{"compound": "gas-phase dissociation SiMe3(iBu) → SiMe2(iBu) + CH3", "method": "PBE0-D3(BJ)//ωB97X-D3(BJ)", "remark": "not checked against measurements", "bond cleavage energy at 0 K [eV]": 3.75}
{"compound": "gas-phase dissociation SiMe(OMe) → Si(OMe) + CH3", "method": "B2GP-PLYP-D3(BJ)//ωB97X-D3(BJ)", "remark": "not checked against measurements", "bond cleavage energy at 0 K [eV]": 3.07}
{"compound": "gas-phase dissociation SiMe2(NEtMe) → SiMe(NEtMe) + CH3", "method": "r2SCAN-D4//ωB97X-D3(BJ)", "remark": "not checked against measurements", "bond cleavage energy at 0 K [eV]": 2.12}
{"compound": "the gas-phase dissociation LaCl2I → LaClI + Cl", "method": "CCSD(T)//ωB97X-D3(BJ)", "remark": "not checked against measurements", "bond cleavage energy at 0 K [eV]": 5.27}
{"compound": "the gas-phase dissociation ScF2 → ScF + F", "method": "B2GP-PLYP-D3(BJ)//ωB97X-D3(BJ)", "remark": "not checked against measurements", "bond cleavage energy at 0 K [eV]": 6.50}
{"compound": "the gas-phase dissociation BFI2 → BFI + I", "method": "ωB97M-V//ωB97X-D3(BJ)", "remark": "not checked against measurements", "bond cleavage energy at 0 K [eV]": 3.38}
{"compound": "gas-phase dissociation BaMe2 → BaMe + CH3", "method": "PBE0-D3(BJ)//ωB97X-D3(BJ)", "remark": "not checked against measurements", "bond cleavage energy at 0 K [eV]": 1.97}
{"compound": "the gas-phase dissociation CuCp(thf) → CuCp + THF", "system": "thf: tetrahydrofuran", "method": "r2SCAN-D4//ωB97X-D3(BJ)", "remark": "not checked against measurements", "bond cleavage energy at 0 K [eV]": 1.31}